one extra Ga atom in 7% F fluorosilicate glass (SiOF), EF − E_VBM = Eg/2; HSE06 on r2SCAN geometries (remark: not checked against measurements; the glass is a bond-switching model); most stable charge state 1 e